## (0001) face of hexagonal La$_2$O$_3$, initially bare, after each of 5.8 O per nm² is replaced by 2 F, 1.20 nm² cell
r2SCAN+rVV10 results
remark: a rebuilt layer, which a real surface needn't reach; from a provisional projection; the slab may be too thin
ICOHP(F-La), mean for added F bonded to 3 La: -2.41 eV
mean F-La bond order (ICOBI) for added F bonded to 3 La: 0.28